MgTe, (010)-oriented film, approximately 14 Å thick, with Se on the outermost Te sites by DFT (r2SCAN) → electron affinity 3.23 eV
ZnTeMoO6 (space group P21212), sheet, 1 layer by DFT (LDA) → electron affinity 5.09 eV
SrGeF6 (space group R-3m), (11-20) surface, 10.7 Å film by DFT (r2SCAN) → electron affinity 3.07 eV
rhombohedral AgAlS2 (11-20) surface (space group R-3m), 12.3-Å-thick slab by DFT (r2SCAN) → electron affinity 3.97 eV
orthorhombic CdSn2S3 (space group Imm2), isolated sheet, 2 monolayers by rVV10 → electron affinity 4.03 eV
orthorhombic Ba2HgSb2 (100) surface (space group Cmc2_1), 4.9-Å-thick slab by hybrid DFT (HSE06) → electron affinity 1.46 eV
tetragonal MgAg2GeTe4 (100) surface (space group I-42m), 12.7-Å-thick slab by WC → electron affinity 4.98 eV
Mg3ZnO4 (space group Imm2), (100) surface, 8.7 Å film by mBEEF → electron affinity 2.57 eV